Calculations on monoclinic C9H4N3OSTl (space group P21/c, no. 14) with r²SCAN+rVV10 yield a splitting of the top two valence bands of 0.00 eV.

With DFT (r2SCAN), we obtain for Ba4SrAg5 (space group P4/mmm) an enthalpy of formation of -0.23 eV/atom.

With DFT (r2SCAN), we obtain for the 121Sb Mössbauer parameters of tetragonal Sb5 Ti11 (space group I422, no. 97) a mean isomer shift δ with respect to InSb of 2.28 mm/s.

With r²SCAN+rVV10, we obtain for rhombohedral Bi2 Se4 Sr1 (space group R-3m, no. 166) a single-crystal elastic constant C11 of 81.8 GPa, a single-crystal elastic constant C12 of 23.6 GPa, a single-crystal elastic constant C13 of 22.2 GPa, a single-crystal elastic constant C33 of 41.8 GPa, a single-crystal elastic constant C44 of 22.5 GPa and a single-crystal elastic constant C14 of 11.1 GPa.

With r²SCAN+rVV10, we obtain for triclinic C12H19Cl2N3OPd (space group P-1, no. 2) a C 2p PDOS per atom integrated over occupied states of 2.9, a centre of gravity of the occupied C 2p states with respect to the top of the valence band of -4.89 eV, an O 2p PDOS per atom integrated over occupied states of 4.8, a centre of gravity of the occupied O 2p states with respect to the top of the valence band of -3.72 eV, a Cl 3p PDOS per atom integrated over occupied states of 5.5 and a centre of gravity of the occupied Cl 3p states with respect to the top of the valence band of -1.71 eV.

With hybrid DFT (HSE06), we obtain for monoclinic C6H10N8S2 (space group C2/c, no. 15) a calculated E_g^dir of 5.10 eV and a calculated fundamental gap including spin–orbit effects of 5.00 eV.

With DFT (r2SCAN), we obtain for rhombohedral Eu1 Ge7 Ir3 (space group R-3c, no. 167) an average Bader charge of Eu of 1.46 e, an average Bader charge of Ir of -0.99 e and an average Bader charge of Ge of 0.22 e.

Calculations on DyMgPd (space group P-62m) with DFT (r2SCAN) yield a ρλ product along the least favorable axis of 22.8 ×10⁻¹⁶ Ω m².

With DFT (r2SCAN), we obtain for BaAu5Ge2 (space group Immm) a Fermi-level density of states g(E_F) in the presence of SOC of 0.30 per eV per atom.

With DFT (r2SCAN), we obtain for monoclinic La3 Ni2 Si4 (space group C2/m, no. 12) an ε′(633 nm) of 1.9 and an imaginary part of the dielectric function at 633 nm of 16.

With DFT (r2SCAN), we obtain for orthorhombic Ca1 La1 Zn10 (space group Pmmm, no. 47) a bare intraband plasma frequency ħω_p of 4.78 eV, a minimum principal-axis bare plasma energy ħω_p,min of 3.82 eV, a lowest plasmon frequency of 11.49 eV, a plasmonic quality factor −ε_1/ε_2 at 633 nm of 0.16, a solar energy absorption of an opaque layer of 35 % and a visible light transmission (VLT) through a 10 nm film of 16 %.

Calculations on MgNiP (space group P-62m) with DFT (r2SCAN) yield an imaginary part of the interband dielectric function at 0.5 eV of 44, an imaginary part of the interband dielectric function at 0.75 eV of 17, an imaginary part of the interband dielectric function at 1 eV of 9.5, an imaginary part of the interband dielectric function at 1.25 eV of 7.6, an imaginary part of the interband dielectric function at 1.5 eV of 6.0 and an imaginary part of the interband dielectric function at 2 eV of 8.2.

Calculations on Sc6Si2SeS3 (space group C2/m) with DFT (r2SCAN) yield a V_zz(Si) of -0.66 ×10²¹ V/m², an EFG asymmetry (Si) of 0.40, a V_zz(Se) of 1.79 ×10²¹ V/m² and an EFG asymmetry (Se) of 0.60.

Calculations on tetragonal Al2 Fe1 Rh4 Zn1 (space group P4/mmm, no. 123) with DFT (r2SCAN) yield an Al 3p PDOS per atom integrated over occupied states of 2.3 and an occupied Al 3p band center relative to the Fermi level of -4.00 eV.

Calculations on monoclinic Au6 Mg1 Y1 (space group C2/m, no. 12) with DFT (r2SCAN) yield a lightness (L*) of 85, an a* value of 2, a b* coordinate in CIELAB colour space of 11 and a colour coordinate C* (CIELAB) of 11.

Calculations on orthorhombic Ce2 N3 Rh1 (space group Immm, no. 71) with DFT (r2SCAN) yield a V_zz(Rh) of -4.24 ×10²¹ V/m² and an EFG asymmetry (Rh) of 0.25.